DFT results

Task: estimate the r2SCAN+U result for ZnCr2O4 in Fd-3m.
Answer: average on-site force constant of Zn 170 N/m, average on-site force constant of Cr 382 N/m and average on-site force constant of O 247 N/m

Q: What does DFT-r2SCAN give for NbCoGe in Pnma, orthorhombic?
A: The average on-site force constant of Nb is 194 N/m, the average on-site force constant of Co is 177 N/m and the average on-site force constant of Ge is 244 N/m.

Q: What does r2SCAN+rVV10 give for CsPt2Se3 in R-3m, rhombohedral?
A: The average on-site force constant of Cs is 26 N/m, the average on-site force constant of Pt is 236 N/m and the average on-site force constant of Se is 162 N/m.

Q: What does r2SCAN+U give for CaV4O9 in P4/n, tetragonal?
A: The average on-site force constant of Ca is 117 N/m, the average on-site force constant of V is 566 N/m and the average on-site force constant of O is 252 N/m.

Task: estimate the DFT-r2SCAN result for 211 MAX phase Nb2AlC.
Answer: average on-site force constant of Nb 280 N/m, average on-site force constant of Al 104 N/m and average on-site force constant of C 261 N/m

Task: estimate the DFT-r2SCAN result for SrPb2O2Se in P21/m.
Answer: average on-site force constant of Sr 90 N/m, average on-site force constant of Pb 149 N/m, average on-site force constant of O 136 N/m and average on-site force constant of Se 50 N/m

Q: What does DFT-r2SCAN give for Ta4Fe4Si7 in I4/mmm, tetragonal?
A: The average on-site force constant of Ta is 206 N/m, the average on-site force constant of Fe is 251 N/m and the average on-site force constant of Si is 197 N/m.

Q: What does DFT-r2SCAN give for CaZnSn in P63mc, hexagonal?
A: The average on-site force constant of Ca is 73 N/m, the average on-site force constant of Zn is 69 N/m and the average on-site force constant of Sn is 103 N/m.

Task: estimate the DFT-r2SCAN result for Li3Ga(BO3)2 in P-1, triclinic.
Answer: average on-site force constant of Li 82 N/m, average on-site force constant of Ga 391 N/m, average on-site force constant of B 626 N/m and average on-site force constant of O 347 N/m

Q: What does DFT-r2SCAN give for SrAu3In3 in Pmmn, orthorhombic?
A: The average on-site force constant of Sr is 43 N/m, the average on-site force constant of Au is 78 N/m and the average on-site force constant of In is 84 N/m.

Task: estimate the r2SCAN+rVV10 result for SbPoCl in P63mc, hexagonal.
Answer: average on-site force constant of Sb 93 N/m, average on-site force constant of Po 95 N/m and average on-site force constant of Cl 25 N/m

Q: What does DFT-r2SCAN give for Mn4P6N12S in I-43m, cubic?
A: The average on-site force constant of Mn is 145 N/m, the average on-site force constant of P is 765 N/m, the average on-site force constant of N is 445 N/m and the average on-site force constant of S is 131 N/m.

Q: What does r2SCAN+rVV10 give for β-GaS?
A: The average on-site force constant of Ga is 170 N/m and the average on-site force constant of S is 153 N/m.

Task: estimate the r2SCAN+U result for La7Mo7O30 in R-3, rhombohedral.
Answer: average on-site force constant of La 159 N/m, average on-site force constant of Mo 639 N/m and average on-site force constant of O 212 N/m

Q: What does r2SCAN+rVV10 give for Tl(NH3)2Cl in C2/c, monoclinic?
A: The average on-site force constant of Tl is 52 N/m, the average on-site force constant of N is 789 N/m, the average on-site force constant of H is 268 N/m and the average on-site force constant of Cl is 32 N/m.

Q: What does DFT-r2SCAN give for Cd2ZnS3 in Imm2, orthorhombic?
A: The average on-site force constant of Cd is 98 N/m, the average on-site force constant of Zn is 100 N/m and the average on-site force constant of S is 133 N/m.